Calculated properties

Ta4Nb2Fe7H3 (space group R32, No. 155) / DFT-r2SCAN / shear modulus 86 GPa / Young's modulus 221 GPa
ScMoO2 (space group C2/c, No. 15) / r2SCAN+U / shear modulus 64 GPa / Young's modulus 167 GPa